compound & space group & case & theory & remark & result \\
\hline
interstitial H in a non-crystalline In-Ga-Mg mixed oxide (In:Ga:Mg = 1:1:1 by moles of metal) & - & number of atoms: 154, sample index: 6 & HSE06 (relaxed in HSE06) & a learned potential made the glass; not checked against measurements; the RPA puts such levels lower in energy & depth of the (+1/-1) level below the conduction band edge with each charge state at its most stable site and only the hydride counted at -1 -0.43 eV; defect level +1/-1 below E_C (positive = below the CBM), with each charge state at its minimum-energy site 0.10 eV \\
H interstitial in amorphous In-Si-O (In:Si = 5:1) & - & avg. over sites & DD-PBE0 & a learned potential made the glass; not checked against measurements; some of its traps are shallow in r2SCAN, and may ionise in a larger cell & (+/-) CTL below the CBM -0.35 eV; (+1/-1) charge transition level below the conduction band minimum, after any downhill hop in each charge state -0.42 eV \\
vacant O site in amorphous Al–Sn–Zn oxide (Al:Sn:Zn = 1:2:4) & - & avg. over sites & HSE06 (relaxed in HSE06) & a learned potential made the glass; not checked against measurements; the RPA puts such levels lower in energy & (2+/0) CTL below the CBM 0.33 eV; (+2/0) charge transition level below the conduction band minimum, after any downhill hop in each charge state 0.20 eV; (+2/0) level depth below E_C, both charge states fixed at one site 0.40 eV \\
O interstitial in amorphous Ga-Zn-O (Ga:Zn = 1:5) & - & where at net charge 0 the defect is a peroxide dumbbell, its two O ends bound to Zn at 2.02/2.03/2.10 Å and 1.96/2.16 Å respectively & HISS & a learned potential made the glass; not checked against measurements, and a related check on crystals missed; one site in one model; a lower form exists; includes a lasting rearrangement of the glass & (0/2-) CTL below the CBM 1.32 eV; (0/2-) CTL above the VBM 2.04 eV \\
vacant O site in amorphous In–Ga–Zn oxide (In:Ga:Zn = 2:1:1) & - & mean over 3 sampled sites, local environment of O: 2 In + 1 Ga & HSE & a learned potential made the glass; not checked against measurements; the RPA puts such levels lower in energy; some of its traps are shallow in r2SCAN, and may ionise in a larger cell & (2+/0) CTL below the CBM -0.14 eV; (+2/0) charge transition level below the conduction band minimum, after any downhill hop in each charge state -0.48 eV \\
ScAl7N8 & Cm & interstitial P, an ordered alloy & r2SCAN with HSE06 band edges & a lower state may be missing; the guest may have taken a host atom's site; not converged with the cell's size; a charge may not be stable; the host's gap may be too narrow & (-/3-) CTL below the CBM 0.16 eV \\
self-trapped holes (a peroxide at charge +2) in amorphous In-Ga-Zn oxide (In:Ga:Zn = 5:1:3) & - & localized within a few Å of a VBM O site, initially with d(O–Zn) = 1.89 Å and d(O–In) = 2.07, 2.24, 2.24 Å & r²SCAN & a learned potential made the glass; not checked against measurements, and a related check on crystals missed; one site in one model; the holes would rather be in the valence band & (2+/0) CTL below the CBM 1.06 eV; (2+/0) CTL above the VBM -0.20 eV \\
Cl on O's site in amorphous In-Ga-Zn oxide (In:Ga:Zn = 1:1:2) & - & at an O site originally bonded to In at 2.04 Å, Zn at 2.07 Å, Zn at 2.10 Å, In at 2.17 Å & HISS & a learned potential made the glass; not checked against measurements; one site in one model; one of its charges may have a lower form; includes a lasting rearrangement of the glass & (+/-) CTL below the CBM -0.26 eV \\
substitutional F on the O site in amorphous Ga-Zn-O (Ga:Zn = 1:1) & - & at an O site with original Ga–O bonds of 1.85 and 1.89 Å and Zn–O bonds of 2.12 and 2.25 Å & r²SCAN & a learned potential made the glass; not checked against measurements; one site in one model & (+/-) CTL below the CBM -0.47 eV \\
substitutional F on the O site in amorphous In-Ga-O (In:Ga = 1:5) & - & 8-site average, each replaced O having 3 Ga neighbours & HSE & a learned potential made the glass; not checked against measurements; some of its traps are shallow in r2SCAN, and may ionise in a larger cell & (+/-) CTL below the CBM -0.44 eV \\
ordered Ge0.25Si0.75 & P-4m2 & silicon-site titanium, chemically ordered alloy, 2g lattice site, coordination shell of 2 Si and 2 Ge with mean radius 2.38 Å & DD-RSH-CAM & less sure for a partly filled d or f shell; this method missed its lab check & (0/-) CTL below the CBM 0.17 eV \\
hexagonal La2O3 & P-3m1 & interstitial Si & r2SCAN with HSE06 band edges & r2SCAN misplaces the host's 4f levels; a lower state may be missing; an unsure finite-size correction; the host's gap may be too narrow & (4+/2+) CTL below the CBM 1.75 eV \\
freestanding monolayer h-BN with Y substituted at the B site & - & - & HSE & the conduction band edge is a weakly bound state; such values missed their lab check & (+/0) CTL below the CBM 6.14 eV \\
alpha-quartz GeO2 & - & interstitial hydrogen & HSE & the host's gap may be too narrow; not checked against measurements & (+/-) CTL below the CBM 0.53 eV \\
interstitial O in a non-crystalline In-Ga-Zn mixed oxide (In:Ga:Zn = 4:1:1 by moles of metal) & - & site hosting a peroxide anion at net defect charge 0, cation–O distances 2.01 Å (Zn), 2.21 and 2.65 Å (both In) for one atom, 2.20 and 2.26 Å (both In) for the other & DD-PBE0 & a learned potential made the glass; not checked against measurements, and a related check on crystals missed; one site in one model; includes a lasting rearrangement of the glass & (0/2-) CTL below the CBM 0.74 eV \\
H interstitial in amorphous In-Ti-O (In:Ti = 5:1) & - & avg. over sites & DD-PBE0 & a learned potential made the glass; not checked against measurements; single trapped electrons weren't searched, and may be lower in hybrids & (+1/-1) transition level below the conduction band minimum (only hydride configurations counted for charge -1) -0.63 eV \\
oxygen interstitial (O_i) in a-InGaZnO4 quenched at a rate of 270 K/ps & - & at a site where it rests at charge 0 as a peroxide ion, with O bonded to Zn at 2.01 Å, Zn at 2.05 Å, In at 2.34 Å, and O bonded to Zn at 2.06 Å, Ga at 2.14 Å & HSE06 (relaxed in HSE06) & a learned potential made the glass; not checked against measurements, and a related check on crystals missed; the RPA puts such levels lower in energy; one site in one model; includes a lasting rearrangement of the glass & (0/2-) CTL below the CBM 1.04 eV \\
an interstitial O2 molecule in amorphous In-Ga oxide (In:Ga = 2:1) & - & at a site beside a void where it rests at charge 0 as a triplet O2 molecule, with O bonded to In at 2.33 Å, In at 2.52 Å, and O bonded to In at 2.64 Å, In at 2.65 Å & HSE & a learned potential made the glass; not checked against measurements, and a related check on crystals missed; one site in one model & (-/2-) CTL below the CBM 0.81 eV \\
an interstitial O2 molecule in amorphous Ga-Zn oxide (Ga:Zn = 5:1) & - & at a site beside a void where it rests at charge 0 as a triplet O2 molecule, with O bonded to no metal, and O bonded to no metal & DD-PBE0 & a learned potential made the glass; not checked against measurements, and a related check on crystals missed; one site in one model & (0/2-) CTL below the CBM 1.73 eV; (0/-) CTL below the CBM 2.06 eV; (-/2-) CTL below the CBM 1.40 eV \\
ferroelectric LiTaO3 & R3c & Ti on Li's site & HSE & less sure for a partly filled d or f shell; a charge may not be stable; the host's gap is unsure; this method missed its lab check & (+/0) CTL below the CBM 0.31 eV; (0/-) CTL below the CBM 0.15 eV \\
H interstitial in amorphous In-Mg-O (In:Mg = 5:1) & - & number of atoms: 145, sample index: 2 & HSE06 (relaxed in HSE06) & a learned potential made the glass; not checked against measurements; the RPA puts such levels lower in energy & depth of the (+1/-1) level below the conduction band edge with each charge state at its most stable site and only the hydride counted at -1 -1.21 eV; defect level +1/-1 below E_C (positive = below the CBM), with each charge state at its minimum-energy site -0.76 eV \\
substitutional F on the O site in amorphous Ga-Zn-O (Ga:Zn = 1:2) & - & O site, d(O–Zn) = 1.95, 1.97, 2.00, 2.02 Å in the pristine structure & r²SCAN & a learned potential made the glass; not checked against measurements; one site in one model; one of its charges may have a lower form; includes a lasting rearrangement of the glass; in a larger cell the conduction band may take its electrons & (+/-) CTL below the CBM -1.17 eV \\
interstitial H in amorphous In-Ga-Sn oxide (In:Ga:Sn = 4:1:1) & - & 155-atom sample no. 6 & r²SCAN & a learned potential made the glass; not checked against measurements; the RPA puts such levels lower in energy; the trap may ionise in a larger cell & defect level +1/-1 below E_C (positive = below the CBM), with each charge state at its minimum-energy site -1.00 eV \\
interstitial H in a non-crystalline In-Sn-Zn mixed oxide (In:Sn:Zn = 3:1:2 by moles of metal) & - & mean over samples & r²SCAN & a learned potential made the glass; not checked against measurements; the RPA puts such levels lower in energy & depth of the (+1/-1) level below the conduction band edge with each charge state at its most stable site and only the hydride counted at -1 -1.34 eV \\